{"formula": "the gas-phase dissociation Ta(NEt2) → Ta + NEt2", "xc": "CCSD(T)//ωB97X-D3(BJ)", "remark": "not checked against measurements; an atom's spin-orbit lowering may be too small", "dissociation energy at 0 K [eV]": 3.53}
{"formula": "NH2 on the unpassivated (10-10) face of wurtzite ZnO", "case": "coverage 0.75 per nm², intact", "xc": "r²SCAN+rVV10", "remark": "a self-trapped state could be lower; the gap nearly closes, so it's sensitive to the cell and method", "nonlocal dispersion contribution to the adsorption energy [eV]": -0.11, "change in zero-point vibrational energy on adsorption [eV]": 0.20, "harmonic wavenumber of the highest-frequency adsorbate mode [cm^-1]": 3566}
{"formula": "bare Mo(110)", "case": "O atom (in C5MoO5; bonded to C, and to 2 Mo of the surface) of the adsorbed product of the step Mo(CO)6 → Mo(CO)5* + CO*, coverage 0.89 per nm²", "xc": "RPBE ΔSCF on r²SCAN+rVV10 geometries", "remark": "not checked against measurements; the product may have lower forms", "O 1s XPS chemical shift (work function of the adsorbate-free surface added) from O bound to C in gas-phase molybdenum hexacarbonyl [eV]": -3.82}
{"formula": "Si2N2O", "sg": "Cmc21", "case": "Fe on Si's site, charge -1, spin 5/2, about C1 symmetry, nucleus: O with 1 Si at 1.58 Å and 1 Fe at 1.82 Å, 1.82 Å from the atom with the most spin", "xc": "r²SCAN on HSE06 geometries", "¹⁷O quadrupolar coupling constant CQ [MHz]": -2.67, "Voronoi atomic spin population ρ [electrons]": 0.192}
{"formula": "Ni3Sb", "sg": "Pmmn", "case": "averaged over orientations, single crystal with fully diffuse surfaces, with the a axis shorter than b", "xc": "RPBE + a Boltzmann size-effect model", "remark": "not checked against measurements; its bulk resistivity comes from a calculation that missed its lab check", "ρ_film (5 nm, 295 K) [μΩ-cm]": 24.8, "ρ_film (10 nm, 295 K) [μΩ-cm]": 19.9, "ρ_film (20 nm, 295 K) [μΩ-cm]": 17.4, "ρ_film (50 nm, 295 K) [μΩ-cm]": 16.0}
{"formula": "B-ditantalum pentoxide", "case": "Er substituting for Ta", "xc": "r2SCAN meta-GGA", "closest erbium–oxygen distance, charge state 0 [Å]": 2.06, "Δr(Er) from the lattice site, q = 0 [Å]": 0.32, "closest erbium–oxygen distance, charge state -1 [Å]": 2.10, "Δr(Er) from the lattice site, q = -1 [Å]": 0.13}
{"formula": "thermal atomic layer deposition of Al3Ti from Ti(CH3)Cl3, followed by Al(CH3)2Cl and then H2, on the Al-terminated Al3Ti(110) surface", "case": "doses: 10 Pa for 2 s then 100 Pa for 10 s then 100 Pa for 10 s, with 5 s purges", "xc": "a mean-field microkinetic model on r²SCAN+rVV10//rev-vdW-DF2 (worse than guessing on published processes)", "remark": "this model missed its lab check; the model has no sink for the precursor's carbon, so any that stays limits growth; saturation is unsure, as dense layers rebuild the surface; the cycles deposit an excess of the co-reactant's metal, off the film's composition, with solid C favoured; the amount may depend on the film's assumed reach; the co-reactant alone keeps depositing its own metal", "net per-cycle Al growth at 400 °C [atoms/nm²]": 120, "net per-cycle Ti growth at 400 °C [atoms/nm²]": 6.0}
{"formula": "Ge grain boundary diffusion along the Σ9 (221)[1-10] symmetric tilt boundary in fcc Au", "xc": "RPBE", "remark": "the same calculation in r2SCAN missed its lab check", "Ge–V pair migration energy along [1-10] (Au sites) [eV]": 0.34, "Ge–V pair migration energy along [11-4] (Au sites) [eV]": 0.41, "Ge interstitial(cy) migration barrier along [1-10] [eV]": 0.33}
{"formula": "a-TiO2 (4.1 OH/nm²)", "case": "tricarbonyl(trimethylenemethane)ruthenium adsorbed on a full inhibitor layer of butanethiol (bound by BuSH + OH* → C4H9S* + H2O; 2.7 per nm²), less one molecule per cell,, 1.46 nm² cell", "xc": "optB88-vdW//r²SCAN+rVV10", "remark": "not checked against measurements; one patch of a glass that a learned potential made", "non-dissociative adsorption energy (negative if bound) [eV]": -0.78}
{"formula": "electron-impact ion-pair formation from gas-phase Ag(C2H4) giving C2H4⁺ + Ag⁻", "xc": "B2GP-PLYP-D3(BJ)//ωB97X-D3(BJ)", "remark": "not checked against measurements", "thermochemical threshold at 0 K [eV]": 9.25}
{"formula": "cyclo[C(CH(CH3)2)CHCHC(CH3)(O)CHCH] adsorbed on Ru(10-15)", "xc": "rev-vdW-DF2", "remark": "this method missed its lab check", "formation energy w.r.t. CH4(g) + H2O(g) + H2(g) [eV]": 6.30}
{"formula": "amorphous In-Ga-Zn oxide (In:Ga:Zn = 10:1:1)", "case": "O atom (bonded to 4 In; 3.70 Å from the defect) at interstitial H (charge -1; as a hydroxyl; nearest metals In at 2.4 Å, In at 2.5 Å, In at 2.6 Å, In at 2.7 Å and In at 2.9 Å)", "xc": "HSE06 on r²SCAN geometries", "remark": "such values missed their lab check; a learned potential made the glass; the structure isn't a minimum in HSE06; it may ionize in a larger cell; metals trap two of the electrons, and in HSE06 such forms are almost never as stable as charge +1; includes a lasting rearrangement of the glass", "¹⁷O quadrupolar coupling constant C_Q [MHz]": 2.68}
{"formula": "vapor-phase ligand metathesis of BCl3 with AlI3 giving BCl2I and AlClI2", "xc": "ωB97M-V//ωB97X-D3(BJ)", "Eckart tunnelling factor κ at 100 °C for the highest TS": 1, "Eckart tunnelling factor κ at 200 °C for the highest TS": 1, "Eckart tunnelling factor κ at 300 °C for the highest TS": 1, "Eckart tunnelling factor κ at 400 °C for the highest TS": 1}
{"formula": "osmium", "sg": "P6_3/mmc", "case": "isolated [0001] nanowire with a diameter of 1.5 nm, made, 54 atoms per repeat", "xc": "RPBE on rescaled r²SCAN geometries", "remark": "not checked against measurements", "energy per atom relative to the bulk crystal at 0 K [eV atom⁻¹]": 0.853, "effective surface energy γ_eff at 0 K (excess energy per nominal area) [J/m2]": 3.58}
{"formula": "CHCCCH2CHCO* → CHCCCH2CHC* + O* on Rh(211)", "xc": "harmonic transition-state theory on RPBE//rev-vdW-DF2", "decadic logarithm of the forward rate coefficient in s⁻¹ at 200 °C": -3.9, "decadic logarithm of the forward rate coefficient in s⁻¹ at 300 °C": -1.2, "decadic logarithm of the forward rate coefficient in s⁻¹ at 400 °C": 0.7, "common logarithm of the rate constant of the back reaction in s⁻¹ per site, at 300 °C and unit coverages": -3.0}
{"formula": "low-density amorphous InGaZnO4 (5.53 g/cm³)", "case": "In atom (bonded to 4 O; to 5 O without the defect; 2.50 Å from the defect) at an O vacancy (charge +2; the missing O was bonded to 2 In and 1 Ga; nearest metals In at 2.1 Å, In at 2.5 Å, Ga at 2.6 Å, Ga at 3.2 Å and Zn at 3.6 Å)", "xc": "r2SCAN meta-GGA", "remark": "not checked against measurements; a learned potential made the glass; includes a lasting rearrangement of the glass; without the cell's charged background, about 0.2 eV higher per unit of positive charge; with the core hole its sign may differ", "In 1s BE shift (initial state only) vs. mean In BE of the defect-free film [eV]": 0.69, "In 1s binding energy shift without final-state effects, relative to the same atom in the absence of the defect [eV]": 0.54}
{"formula": "an isolated pair of neutral Mo and Sn atoms", "case": "lowest electronic state found, head-on collision, by centre-of-mass energy", "xc": "scalar-relativistic PBE0", "remark": "not checked against measurements", "minimum interatomic separation R_min in a collision at 1 eV [Å]": 2.075, "minimum interatomic separation R_min in a collision at 3 eV [Å]": 1.955, "minimum interatomic separation R_min in a collision at 10 eV [Å]": 1.750, "minimum interatomic separation R_min in a collision at 30 eV [Å]": 1.513, "minimum interatomic separation R_min in a collision at 100 eV [Å]": 1.212, "minimum interatomic separation R_min in a collision at 300 eV [Å]": 0.945}
{"formula": "gaseous Al(acac)2⁻", "case": "singlet, anion of: bis(acetylacetonato)aluminium", "xc": "r²SCAN-D4//ωB97X-D3(BJ)", "remark": "a ground state's spin is unsure", "relative electronic energy of the triplet (singlet = 0) [eV]": 0.03}
{"formula": "gaseous ZnF(NH2)", "case": "name: amidofluorozinc", "xc": "binary-encounter-Bethe (BEB) theory on Hartree-Fock orbitals with an ωB97M-V threshold", "remark": "not checked against measurements", "ionization rate constant Kiz for Maxwellian electrons at Te = 2 eV [m³/s]": 1e-16, "ionization rate constant Kiz for Maxwellian electrons at Te = 3 eV [m³/s]": 8.7e-16, "ionization rate constant Kiz for Maxwellian electrons at Te = 5 eV [m³/s]": 6e-15, "ionization rate constant Kiz for Maxwellian electrons at Te = 10 eV [m³/s]": 3.4e-14}
{"formula": "(N, F) co-doped SrHfO3 perovskite (1 N and 1 F on O sites per 8 f.u.)", "case": "lowest arrangement found, stress-free, space group P1, pseudocubic axes a ≤ b ≤ c", "xc": "DFT (PBEsol)", "remark": "not checked against measurements; includes local shifts around the defects", "mean polar displacement Δ_Hf along a [Å]": 0.009, "mean Hf polar displacement along the b axis [Å]": 0.008, "site-averaged Hf polar displacement δc [Å]": 0.001, "ionic polarization calculated from formal charges [μC cm⁻²]": 1.5}
{"formula": "non-polar orthorhombic (Pbcn) HfO2 with Zr on 75% of the cation sites, with the dopants filling adjacent cation planes in turn, normal to the polar phase's b axis", "case": "stress-free, Zr24Hf8O64 cell", "xc": "DFT (PBEsol)", "shortest cell edge in the pseudocubic setting [Å]": 4.966, "length of the middle pseudocubic axis [Å]": 5.197, "largest pseudocubic lattice parameter [Å]": 5.684}
{"formula": "the aqueous oxidation of the Ge-H bond of GeH(GeH3)2-H (a cluster model of germanium) by H2O2 with HF", "case": "3 further explicit waters, etchant at 1 mol/L, its parts already together, one-step oxidation", "xc": "PBE0-D3(BJ)/SMD//B3LYP-D4", "remark": "this method missed its lab check; B3LYP-D4 and ωB97M-V disagree, so the saddle may be misplaced; ωB97M-V's barriers for Ge and SiGe are far above those from measured etch rates", "activation free energy at 25 °C (largest rise from the reactants or any earlier minimum) [kJ mol⁻¹]": 114.7, "log10 of the per-bond transition state theory rate in s⁻¹ at 25 °C with 1 M preformed etchant complex": -7.3}
{"formula": "titanium monoaluminide", "sg": "P4/mmm", "case": "S bound to the Ti vacancy, S next to 4 Ti and 8 Al", "xc": "r²SCAN+rVV10 on rescaled r²SCAN geometries", "remark": "not checked against measurements; run without spin, though r2SCAN would give the crystal moments", "interstitial S–vacancy binding energy without zero-point correction (positive = attractive) [eV]": 2.30, "zero-point-corrected vacancy binding energy E_bind of interstitial S (ZPE from r2SCAN, positive when binding is favorable) [eV]": 2.34}
{"formula": "P-doped 4H-SiC (P6₃mc, 0.781% of C sites substituted, 3.8×10²⁰ cm⁻³)", "case": "periodic array of neutral dopants, site beside 4 Si (quasi-cubic), at the undoped r2SCAN lattice, site symmetry 3m, no spin-orbit coupling", "xc": "r2SCAN meta-GGA", "remark": "the same calculation in HSE06 missed its lab check; another form is close in energy, and other methods may prefer it", "theoretical bandgap shift of the undoped host with the same number of added electrons and a uniform compensating background [eV]": -0.003, "m*_opt (undoped host + jellium, same electron concentration) [m_e]": 0.407, "unscreened plasma energy ħω_p of the undoped host at the same electron density in jellium [eV]": 1.13}
{"formula": "gas-phase dissociation OSiMe3⁻ → SiMe3 + O⁻", "case": "parent molecule: trimethylsiloxyl radical", "xc": "ωB97M-V//ωB97X-D3(BJ)", "remark": "not checked against measurements", "D(0 K) [eV]": 6.49}
{"formula": "mono-Cl-terminated Si(111), one Cl per top-layer Si", "case": "etch step (*Si)3SiCl + Cl(g) → (*Si)2SiCl2 + *Si• (Cl• breaking the Si-Si back bond), 1.15 nm² cell", "xc": "r²SCAN+rVV10", "length of the newly formed Si-Cl bond in the product [Å]": 2.07}
{"formula": "TaB2", "sg": "P6/mmm", "case": "interstitial H, most stable site, H next to 2 B and 3 Ta", "xc": "r2SCAN meta-GGA", "remark": "the real crystal is probably full of vacancies, unlike this ideal one; rough, from a coarse k-mesh", "V_rel [Å³]": 2.9}
{"formula": "pristine RuAl(110)", "case": "Al atom (bonded to 3 C, and to 2 Ru and Al of the surface) of intact adsorbed AlEt3, coverage 1.00 per nm²", "xc": "r²SCAN ΔSCF on r²SCAN+rVV10 geometries", "remark": "not checked against measurements", "core-level Al 2p3/2 binding-energy shift (relative to Al bonded to 3 C in gaseous AlEt3, after adding the adsorbate-free surface's work function) [eV]": -1.90, "initial-state part of the Al 2p3/2 shift (relative to Al bonded to 3 C in gaseous AlEt3, after adding the adsorbate-free surface's work function) [eV]": 0.78, "final-state (screening) part of the Al 2p3/2 shift (relative to Al bonded to 3 C in gaseous AlEt3, after adding the adsorbate-free surface's work function) [eV]": -2.68}
{"formula": "a-In-Ga-O (cation ratio In:Ga = 1:1)", "case": "O atom (bonded to 3 In and 1 Ga; 3.28 Å from the defect) at an O vacancy holding two H (charge +2; as one H on metal and a hydroxyl; the missing O was bonded to 1 In and 2 Ga; nearest metals Ga at 1.8 Å, Ga at 1.9 Å, In at 2.4 Å, Ga at 3.4 Å and In at 3.8 Å)", "xc": "r2SCAN meta-GGA", "remark": "not checked against measurements; a learned potential made the glass; without the cell's charged background, about 0.2 eV higher per unit of positive charge; with the core hole its sign may differ", "O 1s BE shift (initial state only) vs. mean O BE of the defect-free film [eV]": 0.99, "O 1s binding energy shift without final-state effects, relative to the same atom in the absence of the defect [eV]": 0.19}
{"formula": "β-trisilicon tetranitride", "case": "pair made of C substituting for N and B substituting for Si, charge +1, C1 symmetry, atom: the defect's B, with 3 N as neighbours", "xc": "r2SCAN meta-GGA", "highest local vibrational mode (LVM) frequency with only this atom allowed to move [cm^-1]": 958, "second-highest vibrational wavenumber from the single-atom partial Hessian (all other atoms frozen) [cm^-1]": 929, "single-atom vibrational frequency in the softest direction with all other atoms frozen [cm^-1]": 564}
{"formula": "gas-phase silylation Rh(acac)(cod) + SiH4 → Rh(SiH3)(cod) + Hacac", "case": "Hacac: acetylacetone (enol), acac: acetylacetonate, cod: 1,5-cyclooctadiene", "xc": "PBE0-D3(BJ)//ωB97X-D3(BJ)", "remark": "not checked against measurements", "H(TS) − ΣH(isolated starting reactants) at 298 K for step 1 of 2 on the singlet path [kJ mol⁻¹]": 24.0}
{"formula": "AlMe2Cl adsorbed on fluorinated MgO(111), with 13.1 bridging F per nm²", "case": "coverage 1.09 per nm², intact", "xc": "ωB97M-V//r²SCAN+rVV10", "remark": "not checked against measurements", "energy of adsorption from one-half of an isolated [(CH3)2AlCl]2 molecule [eV]": 0.19}